Simulation summary

When a neutral Si vacancy (site 4 of 6) in GeSi6C (Pmm2) (32-atom cell, from the pure elements) is calculated with DFT (PBEsol), the defect formation energy is 2.2 eV.
When a neutral As vacancy (4-fold site) in CsMg2Zn2As3 (P-4m2) (32-atom cell, from the pure elements) is calculated with DFT-LDA (remark: doubtful: it includes the strain energy of another functional's geometry), the defect formation energy is 2.3 eV.
We ran MACE-MPA-0 (machine-learned potential) on a neutral Ge interstitial in Nb5Ge3 (P63/mcm) (32-atom cell, Ge-rich) and found that its defect formation energy is -0.5 eV.
When a neutral N vacancy (site 1 of 4) in YSc4GaN6 (P2/m) (24-atom cell, from the pure elements) is calculated with PET-OMAD-S+D3(BJ) (machine-learned potential), the defect formation energy is 3.0 eV.
We ran hybrid DFT (HSE06) on neutral antisite In on the La sublattice in LaInAl (Pnma) (24-atom cell, from the pure elements) (remark: doubtful: it includes the strain energy of another functional's geometry) and found that its defect formation energy is 2.2 eV.
When neutral antisite Zr on the Bi sublattice in Zr6TiBi2 (P31m) (27-atom cell, from the pure elements) is calculated with SCAN (remark: doubtful: it includes the strain energy of another functional's geometry), the defect formation energy is 2.6 eV.
When a neutral Si vacancy (site 2 of 4) in W3Ti5Si8 (Pmm2) (32-atom cell, from the pure elements) is calculated with MACE-MPA-0 (machine-learned potential), the defect formation energy is 1.6 eV.
We ran hybrid DFT (HSE06) on a neutral N vacancy (next to 4 Hf and 2 Sc) in ScHf3N4 (Pm-3m) (32-atom cell, from the pure elements) (remark: doubtful: it includes the strain energy of another functional's geometry) and found that its defect formation energy is 4.0 eV.